Simulation summary

compound & symmetry & theory & crystallographic density D$_x$ [g/cc] & average nearest-neighbor distance [Å] & a-axis lattice constant [Å] & cell length b [Å] & unit-cell parameter c [Å] & average Bi-site bond length (4 nearest neighbors) [Å] \\
\hline
In$_2$Ga$_3$As$_2$Bi$_3$ & Imm2 & r²SCAN & 6.615 & 2.667 & 4.404 & 4.415 & 31.39 & 2.773 \\